We ran DFT-r2SCAN on an As dangling bond backed by one As atom, one Ga atom and one In atom near the Al₂O₃ interface with the As-terminated (001) face of In₀.₅Ga₀.₅As (1.4 Å into the In0.5Ga0.5As from interface 2, the lower As-terminated (001) face of In0.5Ga0.5As against Al2O3, total charge -1, reaction: As-H + H in a bond of the channel → bare As + H2) (remark: one path at one site in one model; the bonds that change differ from those named; only H's modes are counted; not checked against measurements) and found that its zero-point vibrational energy (ZPVE) correction to the forward barrier height, with H is -0.118 eV, its ZPE correction to the forward barrier (D) is -0.083 eV, its ΔZPE‡_rev (H) is -0.107 eV, its zero-point contribution to the barrier of the back reaction with deuterium is -0.075 eV, its reaction-energy shift from zero-point motion for ¹H is -0.011 eV and its ZPE(final state) − ZPE(initial state), D isotope is -0.008 eV.

We ran DFT-r2SCAN on a threefold-coordinated Si atom with one dangling bond and three Si neighbours, near the interface between HfO₂ and Si(001) (0.7 Å into the Si from interface 2, the lower (001) face of Si against HfO2, total charge +1, reaction: Si-H + H on an anion → bare Si + H2) (remark: one path at one site in one model; may include a change elsewhere in the stack; only H's modes are counted, with one too many at the saddle; the same calculation in HSE06 missed its lab check) and found that its zero-point vibrational energy (ZPVE) correction to the forward barrier height, with H is -0.126 eV, its ZPE correction to the forward barrier (D) is -0.089 eV, its ΔZPE‡_rev (H) is -0.002 eV, its zero-point contribution to the barrier of the back reaction with deuterium is -0.002 eV, its reaction-energy shift from zero-point motion for ¹H is -0.123 eV and its ZPE(final state) − ZPE(initial state), D isotope is -0.087 eV.

When a singly coordinated O bonded to one Hf near the a-HfO₂/monolayer WSe₂ interface (1.2 Å into the amorphous HfO2 from interface 1, total charge 0, reaction: O-H + H′2 → O-H′ + HH′) is calculated with r2SCAN+rVV10 (remark: one path at one site in one model; more than one step, with one saddle converged; only H's modes are counted; not checked against measurements), the zero-point vibrational energy (ZPVE) correction to the forward barrier height, with H is 0.077 eV, the ZPE correction to the forward barrier (D) is 0.055 eV, the ΔZPE‡_rev (H) is 0.076 eV, the zero-point contribution to the barrier of the back reaction with deuterium is 0.054 eV, the reaction-energy shift from zero-point motion for ¹H is 0.001 eV and the ZPE(final state) − ZPE(initial state), D isotope is 0.000 eV.

When a vacant N site near the interface of Si₃N₄ on both polar faces of GaN (1.4 Å into the amorphous Si3N4 from interface 2, the N face, (000-1), of GaN against Si3N4, total charge +2, reaction: H in the N vacancy → the vacancy + H on a nearby anion) is calculated with DFT-r2SCAN (remark: one path at one site in one model; only H's modes are counted; not checked against measurements), the zero-point vibrational energy (ZPVE) correction to the forward barrier height, with H is -0.112 eV, the ZPE correction to the forward barrier (D) is -0.079 eV, the ΔZPE‡_rev (H) is -0.189 eV, the zero-point contribution to the barrier of the back reaction with deuterium is -0.134 eV, the reaction-energy shift from zero-point motion for ¹H is 0.077 eV and the ZPE(final state) − ZPE(initial state), D isotope is 0.054 eV.